Formula & Symmetry & Functional & Volume [Å³/atom] \\
\hline
Ag$_{3}$Ir$_{3}$O$_{11}$ & Pn$\bar{3}$ & DFT-r2SCAN & 11.8 \\
LiBTeO5 & C2/c & DFT-r2SCAN & 9.7 \\
LaNiSi$_{2}$ & Cmcm & DFT (LDA) & 17.1 \\
LiVMoO$_{6}$ & C2/m & r2SCAN+rVV10 & 11.9 \\
Sr$_{2}$Ni$_{2}$GeP & P2$_{1}$ & DFT-r2SCAN & 20.6 \\
Sr2Ni9B6 & R-3c & DFT-r2SCAN & 11.7 \\
ordered Ga$_{0.2}$Al$_{0.8}$N & P2$_{1}$ & r2SCAN+rVV10 & 10.6 \\
Sr10(O2)(PO4)6 & P-6 & DFT-r2SCAN & 14.4 \\
LiTlCa$_{2}$O$_{4}$ & I4/mmm & r2SCAN+rVV10 & 12.9 \\
CoGa$_{2}$ & Fddd & DFT-r2SCAN & 13.2 \\
CsSc4GeO2Te2 & P4/mmm & DFT-r2SCAN & 23.5 \\
K$_{3}$Mg$_{2}$F$_{7}$ & I4/mmm & r2SCAN+rVV10 & 13.6 \\
ZrNbGa$_{4}$ & Pmc2$_{1}$ & DFT-r2SCAN & 16.9 \\
CaGa$_{12}$O$_{19}$ & P6$_{3}$mc & DFT-HSE06 & 10.3 \\
YBi$_{2}$ScO$_{8}$ & C2/c & r2SCAN+rVV10 & 12.8 \\
Ni4Cu2Be3Si3 & P21 & DFT-r2SCAN & 10.3 \\